Simulation summary

crystal & symmetry & system & method & remark & result \\
\hline
bixbyite In2O3 & Ia-3 & N on O's site next to Ti on In's site, charge 0, C1 symmetry, local vibrational mode: the 3rd highest of 3, mostly of atoms other than the defect's N, in a phonon gap & r2SCAN & its lab check passed, but had no case like this; the structure may be metastable in r2SCAN; may lie within the host's longitudinal optical band & harmonic vibrational frequency 267 1/cm \\
diffusion of the pair of substitutional Zn and a vacancy on Al sites along the Σ5 (210)[001] symmetric tilt grain boundary in L12 Al3Sc & - & - & PBEsol & not checked against measurements & segregation energy relative to the same defect in bulk Al$_3$Sc (negative = favourable) -1.21 eV \\
Pd(100) surface carrying 6.6 adsorbed chlorine atoms per nm², with no termination before adsorption & - & removal of one surface atom as Pd(g), cell area 1.21 nm² & r2SCAN+rVV10 & not checked against measurements; an upper bound; its electronic state is in doubt; r2SCAN+rVV10's magnetism here may be an artefact & removal energy of the most easily removed site found, with surface species providing any ligands 4.71 eV \\
decomposition of surface-bound BHCl to surface-bound BH and chlorine adatom on Rh(100) & - & - & rev-vdW-DF2 & not checked against measurements & surface reaction energy ΔE, each adsorbate in its own cell -1.28 eV \\